Zn3CTe [Pmmm] (pressurized to 8 GPa) was studied in LDA, where its longest distance from Te to its first shell of neighbours equals 2.628 Å and its change in volume equals -7.141 %.
Within LAK, K3InCl6 [Fm-3m] (pressurized to 1.5 GPa) (remark: doubtful) is found to have a hole mass (harmonic mean over directions) of 1.939 m_e.
Within PET-OMAD-S+D3(BJ) (machine-learned potential), NaSrHfBiO6 [F-43m] is found to have a volume of 14 Å³ per atom.
Within GFN1-xTB (tight binding), Ti2Pt3Se10 [P-3m1] (+2.4% biaxial strain parallel to (0001)) is found to have a volume of 19 Å³ per atom.
Within PBE, HfTaTi2O8 [P-4m2] is found to have a density of 7.607 g/cm³, a mean distance to the nearest neighbour of 1.980 Å, a lattice constant a of 3.499 Å, a lattice constant c of 10.40 Å and a mean distance from the Ta site to its 4 nearest neighbours of 1.960 Å.
Within r2SCAN, CdZnS2 [P-4m2] (remark: without LO-TO splitting) is found to have a highest zone-center phonon frequency of 308 cm⁻¹.
Ge2Ga2Se5 [P-3m1] (pressurized to 4 GPa) was studied in rev-vdW-DF2, where its calculated band gap equals 0.0 eV.
Within PBEsol, ordered HfSi0.875Ge0.125 [Fmmm] (same cell size and shape as Ti8Si7Ge) is found to have a density of states within about 0.4 eV of the Fermi level of 0.365 states/eV per atom.